First-principles data

r²SCAN+rVV10 run on tetragonal P42/nmc HfO2 with Lu substituting 6.25% of the cation sites and charge-compensating vacancies on 1.56% of the O sites, clamped to the polar phase's (111) plane at -2% biaxial strain, in its own lowest orientation, one quasi-random Hf30Lu2O63 cell (remark: the tetragonal cell is distorted, and is tetragonal only on average) finished: Q_Bader(Lu), mean = 2.24 e, Q_Bader(Hf), mean = 2.73 e, Q_Bader(O), mean = -1.37 e
r²SCAN+rVV10 run on polar Pca2₁ phase of Hf0.5Zr0.5O2 with 6.25 cat.% Lu and compensating vacancies on 1.56% of O sites, clamped to the polar phase's (001) plane at +2% biaxial strain, in its own lowest orientation, one quasi-random Hf15Zr15Lu2O63 cell finished: Q_Bader(Lu), mean = 2.21 e, Q_Bader(Hf), mean = 2.73 e, Q_Bader(Zr), mean = 2.69 e, Q_Bader(O), mean = -1.36 e